Formula; Space group; Functional; Remark; net spin moment [Bohr magnetons per atom]; experiment
Cu3BeTe4; I-42m; r²SCAN+rVV10; -; 0.00; -
ordered Ge0.75Si0.25O2; C2/m; DFT (r2SCAN); -; 0.00; -
Hg2S2O6; P-1; rev-vdW-DF2; -; 0.00; -
Mg2Zr5O12; P-1; DFT (r2SCAN); -; 0.00; -
AgSe; R-3m; DFT (r2SCAN); -; 0.00; -
AuMo3Te3; P63/m; r²SCAN+rVV10; -; 0.00; -
Cu2Ge2Te3; R-3m; DFT (r2SCAN); -; 0.00; -
ordered In0.5Al0.5N; Pna21; DFT (r2SCAN); -; 0.00; -
ReB2-type MnB2; -; revTPSS; -; 0.00; MnB2 (AlB2 type, P6/mmm): saturation moment per atom = 0.0833 μB (bulk magnetic measurements)
CoCu; P-3m1; DFT (r2SCAN); the magnetic order is undecided; 0.00; -
Mo2SiP; P-6m2; DFT (r2SCAN); -; 0.00; -
ordered Ga0.2Al0.8Sb0.8As0.2; I-4; DFT (r2SCAN); -; 0.00; -